{"compound": "the gas-phase reaction CH2CCHNH2 → CHCCHNH2 + H", "method": "r2SCAN-D4//PBE0-D3(BJ)", "remark": "not checked against measurements", "enthalpy of reaction at 298 K [kJ/mol]": 341.8}
{"compound": "gas-phase ligand exchange via proton transfer MoF₆ + CH₃C(O)OH → Mo(CH₃C(O)O)F₅ + HF", "method": "PW6B95-D3(BJ)//ωB97X-D3(BJ)", "remark": "the same calculation in ωB97M-V missed its lab check on transition metals' reaction enthalpies", "ΔH_rxn at 298 K [kJ/mol]": 24.4}
{"compound": "the gas-phase protolysis Ti(OH)I3 + H2O → Ti(OH)2I2 + HI", "method": "CCSD(T)//ωB97X-D3(BJ)", "remark": "the same calculation in ωB97M-V missed its lab check on transition metals' reaction enthalpies; a structure keeps a stray imaginary mode", "ΔH_rxn at 298 K [kJ/mol]": 13.7}
{"compound": "gas-phase reaction CH3C(CH3)NCHCH2 → CH3C(CH3)NH + C2H2", "method": "r2SCAN+rVV10//PBE0-D3(BJ)", "remark": "not checked against measurements", "enthalpy of reaction at 298 K [kJ/mol]": 166.4}
{"compound": "gas-phase formation of Ru(SiHCl₂)Cl₃ and HCl from RuCl₄ and SiH₂Cl₂ by silylation", "method": "PBE0-D3(BJ)//ωB97X-D3(BJ)", "remark": "not checked against measurements; a ground state's spin is unsure", "ΔH_rxn at 298 K [kJ/mol]": -56.2}
{"compound": "the gas-phase addition Nb((CH3)3CN)(N(CH3)2)3 + N2H4 → Nb((CH3)3CNH)(N(CH3)2)3(NH2NH)", "method": "PW6B95-D3(BJ)//ωB97X-D3(BJ)", "remark": "not checked against measurements", "ΔH_rxn at 298 K [kJ/mol]": -34.4}
{"compound": "vapor-phase conversion of WH₂Cl₄ and AlH₃ into WH₃Cl₃ and AlH₂Cl by exchange of ligands", "method": "r2SCAN-D4//ωB97X-D3(BJ)", "remark": "not checked against measurements", "ΔH_rxn at 298 K [kJ/mol]": -113.0}
{"compound": "protonolysis reaction Sn(CH₃O)Cl₃(g) + CH₃OH(g) → Sn(CH₃O)₂Cl₂(g) + HCl(g)", "method": "ωB97M-V//ωB97X-D3(BJ)", "ΔH_rxn at 298 K [kJ/mol]": 53.5, "molar Gibbs energy change on reaction at 100 °C and a pressure of 1 bar [kJ/mol]": 62.5, "molar Gibbs energy change on reaction at 200 °C and a pressure of 1 bar [kJ/mol]": 65.2, "molar Gibbs energy change on reaction at 300 °C and a pressure of 1 bar [kJ/mol]": 67.9, "molar Gibbs energy change on reaction at 400 °C and a pressure of 1 bar [kJ/mol]": 70.5}